Calculated properties

With r2SCAN+rVV10, we obtain for BaGe₄Rh₂S₆ (Pbca, orthorhombic) a magnetic moment of 0.00 μB per atom.
With r²SCAN, we obtain for ordered ZnSe₀.₇₅S₀.₂₅ (I4̄2m, tetragonal) a shear modulus of 31 GPa and a Young's modulus of 82 GPa.
Calculations on LiSiBO4 (I-4) with r2SCANh yield a magnetic moment of 0.00 μB per atom.
Calculations on the (001) surface of CaTcO3 (Pnma) with r²SCAN yield a surface energy of 1.61 J/m².
Calculations on Pr2SnSi2S8 (Cc) with GW (G0W0 from HSE06) (remark: 4f levels left out) yield a computed band gap of 3.60 eV.
Calculations on NbTi₈ (I4/mmm, tetragonal) with r²SCAN yield a magnetic moment of 0.00 μB per atom.
Calculations on AlCoSi (P2₁/m, monoclinic) with r²SCAN yield a bulk modulus of 153 GPa.
Calculations on RuO4 (P-43n) with r2SCAN+rVV10 yield a magnetic moment of 0.00 μB per atom.
Calculations on spinel In₂O₄Zn with the RPA on formation and cohesion (on r2SCAN's orbitals) yield a cohesive energy by the RPA of 4.07 eV per atom.
Calculations on a (001)-oriented surface of Hf₂N₃Y₂ (C2/m, monoclinic) with r²SCAN yield a work function of 3.75 eV.
With r²SCAN, we obtain for Cu₄Sr₂Zn₅ (Fmmm, orthorhombic) a formation energy of -0.15 eV per atom.
With r²SCAN, we obtain for N₄Y₃Zr₂ (C2/m, monoclinic) a formation energy of -1.73 eV per atom.